First-principles data

Li7Mn5O12 in P2/m, biaxially strained by -2% in the (100) plane
functional: DFT (r2SCAN)
remark: doubtful: the run may have ended in a false, metastable or unconverged electronic or spin state
net moment: 0.7 μB/atom

AlCo3Pt in Imm2, fixed PtCu3Al cell
functional: DFT (r2SCAN)
net moment: 1.1 μB/atom

Mn6FeInO2 in Fm-3m, -3.6% biaxial strain in the (001) plane, other dimensions held
functional: hybrid DFT (HSE06)
net moment: 2.6 μB/atom

Ta4Co7Ag in R-3m, -1% uniaxial strain along [1-100]
functional: HSEsol
net moment: 1.3 μB/atom

CoRh5 in P-3m1, biaxially strained by +1% in the (0001) plane, cell otherwise fixed
functional: DFT-PBEsol
net moment: 0.3 μB/atom

BiGd2O2 in I4/mmm, +4.5% shear deformation between [001] and [100]
functional: hybrid DFT (HSE06)
net moment: 2.8 μB/atom

vanadium(IV) oxide(R), +0.75% shear deformation between [110] and [001]
functional: mBEEF
net moment: 0.3 μB/atom

Mo4GaTe4Se4 in F-43m
functional: DFT (r2SCAN)
net moment: 0.1 μB/atom

CrF5Mg in C2/c, spin-parallel state
functional: DFT-PBEsol
net moment: 0.4 μB/atom

Hf2MnS3Se3 in Cm, fixed Ti2MnSe3S3 cell
functional: rVV10
net moment: 0.3 μB/atom

Pd2CoSn in F-43m
functional: HISS
net moment: 0.5 μB/atom

B2Ba2CoO6 in R-3m, biaxially strained by +3.6% in the (0001) plane
functional: HSEsol
net moment: 0.3 μB/atom

B4PuRu in Cmmm, +3% [010] uniaxial strain
functional: DFT-PBEsol
remark: not the ground state
net moment: 0.8 μB/atom

CoNi4Pd3 in Cmmm
functional: DFT (r2SCAN)
net moment: 0.8 μB/atom

MgMnO8W2 in P2, uud state
functional: TASK
net moment: 0.1 μB/atom

Fe4ReV in F-43m
functional: optB88-vdW
remark: doubtful
net moment: 0.9 μB/atom

chromous sulfide in P63/mmc, biaxially strained by +2.4% in the (0001) plane, cell otherwise fixed
functional: DFT-PBEsol
net moment: 0.0 μB/atom

MoPd9Ta2 in P4/mmm, biaxially strained by +1.2% in the (001) plane
functional: MVS
net moment: 0.4 μB/atom

Br6MnTi in R-3
functional: DFT (r2SCAN)
net moment: 0.6 μB/atom

CoPbS2 in P4/nmm
functional: MS-PBEl
net moment: 0.3 μB/atom

CoGaNiTa in P-42m
functional: DFT (r2SCAN)
net moment: 0.3 μB/atom

Fe2Mn3Pt in P3m1
functional: AM05
remark: not the ground state
net moment: 2.7 μB/atom

HfTiVSe6 in Cm, +3% uniaxial strain along [010]
functional: rev-vdW-DF2
net moment: 0.1 μB/atom

CrRh6Sn in P4/mmm
functional: MS1
net moment: 0.1 μB/atom

Fe3O9ScSr2 in P-3m1, fixed Sr2LaFe3O9 cell
functional: hybrid DFT (HSE06)
net moment: 0.9 μB/atom

AlMn2Pd3 in P4mm, ferromagnetic
functional: DFT (r2SCAN)
net moment: 1.4 μB/atom

Br2CuFeI2 in P1, biaxially strained by -1% in the (010) plane
functional: DFT-PBEsol
net moment: 0.0 μB/atom

Ru2IrCo3Ni2 in Pmmm, +1.5% biaxial strain in the (001) plane
functional: DFT-PBEsol
net moment: 0.7 μB/atom

Co2CuAl4 in C2/m
functional: HSEsol
net moment: 0.4 μB/atom

MnFe2Ni5 in Cmmm
functional: DFT (LDA)
net moment: 1.3 μB/atom

Pb2Mn2STe3 in C2/m
functional: DFT-PBEsol
remark: not the ground state
net moment: 1.2 μB/atom

tetragonal Fe2B in I4/mcm
functional: vdW-DF-cx
net moment: 1.2 μB/atom
measured: saturation moment per atom = 1.27 μB (0 K, absolute saturation)